hexagonal cuprous phosphide (P6_3cm), relaxed using the r2SCAN functional by r2SCAN -> ballistic conductance per unit area across the (0001) plane 0.103 ×10¹⁵ S/m², ballistic conductance per unit area across the (10-10) plane 0.113 ×10¹⁵ S/m², ballistic conductance per unit area across the (11-20) plane 0.114 ×10¹⁵ S/m², ballistic conductance per unit area across the (10-11) plane 0.110 ×10¹⁵ S/m²